The reaction O-Sn(NMe2)(OH)2* + H2O → O-Sn(OH)3* + HNMe2 (co-reactant's ligand exchange; following O-H* + Sn(NMe2)4 → O-Sn(NMe2)3* + HNMe2 and then O-Sn(NMe2)3* + H2O → O-Sn(NMe2)2(OH)* + HNMe2 and then O-Sn(NMe2)2(OH)* + H2O → O-Sn(NMe2)(OH)2* + HNMe2; the grafted Sn is bonded to one O of the surface) on (101) surface of α-cristobalite SiO2 with 4.9 Q³ silanols per nm² (simulation box cross-sectional area: 1.63 nm2) was studied in rev-vdW-DF2//r2SCAN+rVV10 (remark: not checked against measurements), where its initial-state adsorption energy ΔE_ads (negative if energetically favourable) equals -0.65 eV, its reaction energy with reactants and products at infinite separation equals -0.04 eV, its reaction energy from isolated reactants to adsorbed products (before desorption) equals -1.24 eV and its ΔE_des (gaseous product) equals 1.20 eV.